Computed values

Crystal	Space group	System	Method	Remark	Result
hydroxylated α-cristobalite SiO<sub>2</sub>(101) (4.9 OH/nm², single silanols)	-	etch step (*O)3SiCl + HCl(g) → (*O)2SiCl2 + *OH (HCl breaking the Si-O back bond), 1.63 nm² cell	r²SCAN+rVV10	charges from the smooth valence density	q<sub>Bader</sub>(TS) summed over the atoms from the gas -0.05 e; combined Bader charge of the atoms originally in the gas phase, with the products still adsorbed -0.05 e
substitutional N at the O site in amorphous InGaZnO<sub>4</sub>	-	at an O site originally bonded to Ga at 1.89 Å, Zn at 2.02 Å, In at 2.18 Å, Fermi level at the conduction band minimum, against ½N2 and ½O2	DD-PBE0	a learned potential made the glass; not checked against measurements, and a related check on crystals missed; a single hole may be bound too weakly; one site in one model	E<sub>f</sub> (q = 0) 4.51 eV
H_i in a-In-Ga-Zn-O (In:Ga:Zn = 2:2:1)	-	168-atom sample no. 7	HSE06 + transition-state theory with r²SCAN prefactors	a learned potential made the glass; the activation energy is too high, to judge by measurements	log D (base 10, D in cm²/s) for the +1 charge state at 100 °C -17.5; log D (base 10, D in cm²/s) for the +1 charge state at 200 °C -14.1; log D (base 10, D in cm²/s) for the +1 charge state at 300 °C -11.9; log D (base 10, D in cm²/s) for the +1 charge state at 400 °C -10.3
aqueous cleavage of the Ge-Si bond of Ge(OSiH3)(SiH3)2-SiH3 (a cluster model of SiGe under its native oxide) by HF	-	3 further explicit waters, etchant at 1 mol/L, direct path with no adduct	ωB97M-V/SMD//B3LYP-D4	this method missed its lab check; ωB97M-V's barriers for Ge and SiGe are far above those from measured etch rates	gas-phase electronic component of the free-energy barrier at 25 °C 137.0 kJ/mol; implicit solvation term in ΔG‡ (25 °C) -31.0 kJ/mol; zero-point component ΔE<sub>ZPE</sub> of the Gibbs activation energy at 25 °C -3.6 kJ/mol; thermal enthalpy component of the free energy barrier at 25 °C 1.1 kJ/mol; entropic contribution (−TΔS‡) to the Gibbs free energy of activation at 25 °C 50.0 kJ/mol
8-layer stack of BN in Ab Bc Ca Ab Bc Ca Ab Bc stacking	-	sites lettered from the bottom, anions in capitals	LDA	not checked against measurements	van der Waals gap between the facing atomic planes of layers 1 and 2 from the bottom 3.228 Å; van der Waals gap between the facing atomic planes of layers 2 and 3 from the bottom 3.233 Å; van der Waals gap between the facing atomic planes of layers 3 and 4 from the bottom 3.233 Å; van der Waals gap between the facing atomic planes of layers 4 and 5 from the bottom 3.233 Å; van der Waals gap between the facing atomic planes of layers 5 and 6 from the bottom 3.233 Å; van der Waals gap between the facing atomic planes of layers 6 and 7 from the bottom 3.233 Å
polar Pca2₁ HfO<sub>2</sub> containing Sc on 6.25% of cation sites together with compensating O-site vacancies on 1.56% of O sites	-	(001) film at -3% biaxial strain, one quasi-random Hf30Sc2O63 cell, uniform polarization reversal through the tetragonal structure	PBEsol	not checked against measurements	transition-state energy for polarization switching, relative to the initial polar state 62.1 meV per formula unit; ΔE(reversed − initial), same dopant site occupancy 6.4 meV per formula unit; c-axis spontaneous polarization, half the polarization change on switching 59.2 μC cm⁻²
beta-Si3N4	P63/m	Ag on Si's site, net spin 3 μB at charge 0 and 2 μB at charge -1	r2SCAN	from an extrapolated curve; such barriers missed their lab check, and real ones can be far lower	E<sub>b</sub>,p (classical, CC diagram, q = -1 before capture) 0.01 eV; Marcus activation energy for hole capture by the defect in charge state -1 0.00 eV
(110)-oriented Ni<sub>2</sub>Si surface	Pnma, No. 62	outer planes as cut: Ni/Ni/Si/Si at depths of 0.0/0.4/0.5/0.7 Å, axes: 5.0 × 3.7 × 7.0 Å	RPBE//rev-vdW-DF2	not checked against measurements	γ<sub>surf</sub> 1.74 J/m^2